Calculated properties

Crystal & Symmetry & Case & Functional & Quadrupole coupling eQVzz/h of ⁶⁹Ga [MHz] & Field-gradient asymmetry η & Net spin on the atom (in its Voronoi cell) [electrons] & Net s spin on the atom (in its PAW sphere) [electrons] & Net p spin on the atom (in its PAW sphere) [electrons] & Net d spin on the atom (in its PAW sphere) [electrons] \\
\hline
β-gallium oxide & - & nearest-neighbor F_O–Zn_Ga pair, charge +1, spin 1/2, on the Ga site with 4 O at a mean 1.84 Å and the O site with 3 Ga at a mean 1.91 Å, about C1 symmetry, nucleus: Ga with 4 O at 1.82 to 1.88 Å, 3.21 Å from the atom with the most spin & HSE & 20.7 & 0.84 & -0.003 & -0.002 & -0.003 & 0.001 \\
wurtzite gallium nitride & P6₃mc, No. 186 & nearest-neighbor As_N–Ca_Ga pair, charge +2, spin 1/2, about C1 symmetry, nucleus: Ga with 3 N at 1.88 to 1.89 Å, 2.79 Å from the atom with the most spin & HSE & 90.3 & 0.09 & 0.024 & -0.001 & 0.006 & 0.004 \\